{"formula": "V-Re compound VRe", "sg": "P2_1/m", "xc": "DFT (LDA)", "N(E) within ~0.2 eV of EF [states/eV per atom]": 0.610, "Fermi velocity averaged over the Fermi surface [10⁵ m/s]": 5.246}
{"formula": "Nb-Ag compound Nb4Ag", "sg": "I4/m", "case": "lattice fixed to that of Mo4Ag", "xc": "r2SCAN+SOC", "N(E) within ~0.2 eV of EF [states/eV per atom]": 0.861}
{"formula": "Ni-Au compound NiAu", "sg": "R-3m", "case": "lattice fixed to that of PtAu", "xc": "DFT (LDA)", "N(E) within ~0.2 eV of EF [states/eV per atom]": 1.556, "Fermi velocity averaged over the Fermi surface [10⁵ m/s]": 2.497, "spin polarization around the Fermi energy [%]": -71.22, "highest spin magnetic moment among all atomic sites [Bohr magnetons]": 0.539}
{"formula": "Nb3WCo2Si4", "sg": "C2", "xc": "hybrid DFT (HSE06)", "N(E) within ~0.2 eV of EF [states/eV per atom]": 0.355}
{"formula": "Sn2PSe2", "sg": "R-3m", "xc": "HSE06+D3(BJ)", "N(E) within ~0.2 eV of EF [states/eV per atom]": 0.189}
{"formula": "NbCr3Al2C2", "sg": "P3m1", "case": "-3% biaxial strain in the (0001) plane", "xc": "PBEsol+SOC", "remark": "doubtful: the average over energy may be far from the value at the Fermi level itself, and can even change the other way", "N(E) within ~0.2 eV of EF [states/eV per atom]": 0.688}
{"formula": "BaYTi2O6", "sg": "P4/mmm", "xc": "DFT (r2SCAN)", "N(E) within ~0.2 eV of EF [states/eV per atom]": 0.269}
{"formula": "uranium nickel silicide UNi2Si2", "sg": "P4/nmm", "xc": "DFT-PBEsol", "remark": "not the ground state", "N(E) within ~0.2 eV of EF [states/eV per atom]": 1.781, "spin polarization around the Fermi energy [%]": 72.26, "highest spin magnetic moment among all atomic sites [Bohr magnetons]": 1.397}
{"formula": "Cr-Ru-Ir compound CrRu2Ir6", "sg": "C2/m", "case": "(001)-plane biaxial strain: +1.6%", "xc": "r2SCAN-L", "N(E) within ~0.2 eV of EF [states/eV per atom]": 0.977}
{"formula": "Ba-Cu-Ga compound BaCuGa3", "sg": "I4mm", "case": "(001)-plane biaxial strain: +0.8%", "xc": "TASK", "N(E) within ~0.2 eV of EF [states/eV per atom]": 0.360}
{"formula": "Ti2NbSiGe5", "sg": "C2", "case": "under 8 GPa", "xc": "HSE03", "N(E) within ~0.2 eV of EF [states/eV per atom]": 0.260}
{"formula": "Sc-Rh-Zn-Sn compound Sc2Rh4ZnSn", "sg": "R-3m", "xc": "DFT-PBEsol", "N(E) within ~0.2 eV of EF [states/eV per atom]": 0.189, "GH [GPa]": 81.83, "E_VRH [GPa]": 212.6, "elastic stiffness constant C11 [GPa]": 294.9, "elastic stiffness constant C12 [GPa]": 122.0, "elastic stiffness constant C13 [GPa]": 113.1}
{"formula": "NbW2S3Te2Se", "sg": "Cm", "xc": "vdW-DF-cx", "N(E) within ~0.2 eV of EF [states/eV per atom]": 0.376}
{"formula": "Mn-Fe-Co compound Mn2FeCo", "sg": "Amm2", "case": "(001)-plane biaxial strain: +1%", "xc": "BEEF-vdW", "N(E) within ~0.2 eV of EF [states/eV per atom]": 1.355}
{"formula": "GeSb2Se2Te2", "sg": "R-3m", "xc": "DFT (LDA)", "N(E) within ~0.2 eV of EF [states/eV per atom]": 0.458}
{"formula": "Ba2Ag3Se2Te2", "sg": "I4/mmm", "xc": "DFT (LDA)", "N(E) within ~0.2 eV of EF [states/eV per atom]": 0.142}